First-principles data

| Compound | Space group | Functional | Calculated density [g cm⁻³] | E_compound − E_competing phases [meV per atom] | Crystal binding energy relative to isolated atoms [eV atom⁻¹] | Density of states at the Fermi level [per eV per atom] |
|---|---|---|---|---|---|---|
| triclinic MoCu₃ | #2 | r²SCAN | 9.42 | 36 | 4.29 | 0.36 |